Compound & Space group & Theory & Result \\
\hline
CrOsO4 & No. 30 & r2SCAN & volume 10.2 Å³/atom \\
Ba2TaO3N & Cmcm & r2SCAN & ion-clamped dielectric constant 5.32; minimum optical phonon frequency at q = 0 -58 cm^-1; highest zone-centre vibrational frequency including the LO shift 951 cm^-1 \\
LuCoC2 & No. 38 & PBE & ΔEf -0.33 eV/atom \\
Ba2TiSnO6 & No. 225 & r2SCAN & high-frequency dielectric constant ε∞ (r2SCAN) 4.86 \\